Crystal & Symmetry & System & Method & Remark & Result \\
\hline
Cu-Pt-Au compound Cu$_{4}$Pt$_{4}$Au & Imm2, No. 44 & - & BEEF-vdW & - & DOS near E$_{F}$ (about ±0.4 eV) 0.656 states/eV per atom \\
Ni4Al & I4/m & - & r2SCAN+rVV10 & - & computed band-gap energy 0.00 eV \\
SrPdAs & P63/mmc & Co substituting for Pd, 1 in 8 & DFT-PBEsol & doubtful & DOS near E$_{F}$ (about ±0.4 eV) 0.542 states/eV per atom \\
Cd$_{5}$STe$_{4}$ & Cm, No. 8 & neutral Te antisite on the Cd site (Te$_{\mathrm{Cd}}$) (site 3 of 5), 30-atom cell, μ$_{i}$ = μ$_{i}$(pure element) & DFT (r2SCAN) & - & energy of formation 2.51 eV \\
ScNbGe (scandium niobium germanide) & - & (001) thin film, ~7 Å thick, indexed on the ordered crystal's axes & DFT (r2SCAN) & - & work function Φ 2.37 eV \\
ZrSnS$_{2}$Se$_{2}$ & P$\bar{3}$m1, No. 164 & - & DFT (LDA) & - & computed HOMO-LUMO gap 0.000 eV \\
Ca-Zn-In compound Ca$_{3}$Zn$_{8}$In$_{3}$ & C2/m, No. 12 & Cd-for-In substitution (Cd$_{\mathrm{In}}$) (8-fold site), on 1 of 6 sublattice sites & DFT-PBEsol & - & ΔE$_{sub}$ 0.08 eV \\
ZnSb2 & P21/c & (001) surface, 12.9 Å film & BEEF-vdW & - & computed band-gap energy 0.71 eV \\
NiCu2Si & I-4m2 & - & MACE-MPA-0 (machine-learned potential) & - & G$_{VRH}$ 59.57 GPa; Hill Young's modulus E$_{H}$ 160.2 GPa; elastic stiffness coefficient c$_{11}$ 217.3 GPa; elastic stiffness coefficient c$_{12}$ 140.9 GPa; elastic stiffness coefficient c$_{13}$ 152.1 GPa; elastic stiffness coefficient c$_{33}$ 218.6 GPa \\
Hf$_{2}$Zr$_{2}$TiN$_{5}$ (hafnium zirconium titanium nitride) & I4mm, No. 107 & (110) face, 4.5-Å-thick slab & PET-OMat-S (machine-learned potential) & - & surface energy per unit area 1.18 J m-2 \\
HgTl & Pm-3m & (110) surface, 5.3 Å film & hybrid DFT (HSE06) & - & work function Φ 3.81 eV \\
Ni-Au-In compound NiAuIn$_{2}$ & P$\bar{3}$m1, No. 164 & - & PET-OMat-S (machine-learned potential) & - & V/N 20.4 Å^3/atom \\
Ba$_{3}$CaS$_{4}$ (barium calcium sulfide) & Cmmm, No. 65 & - & PET-OMat-S (machine-learned potential) & - & G$_{VRH}$ 25.92 GPa; Hill Young's modulus E$_{H}$ 65.04 GPa; highest phonon frequency at q = 0 for the cell used in the calculation 246.2 cm^-1; ν (Hill average) 0.255; aggregate compressional wave velocity V$_{P}$ 4.509 km/s; shear sound speed (polycrystalline) 2.587 km/s \\
Li$_{3}$Lu$_{3}$SeS$_{5}$ & Cm, No. 8 & - & PET-MAD-S 1.6 (machine-learned potential) & - & shear sound speed (polycrystalline) 2.513 km/s; θ$_{D}$^el 306.5 K \\
Ti-Ta-Mo compound TiTa$_{2}$Mo & Immm, No. 71 & W-for-Ta substitution (W$_{\mathrm{Ta}}$), on 1 of 18 sublattice sites & DFT (r2SCAN) & - & DOS near E$_{F}$ (about ±0.4 eV) 1.070 states/eV per atom \\
La2Rh2In & P4/mbm & - & r2SCAN+SOC & doubtful & DOS near E$_{F}$ (about ±0.2 eV) 0.530 states/eV per atom \\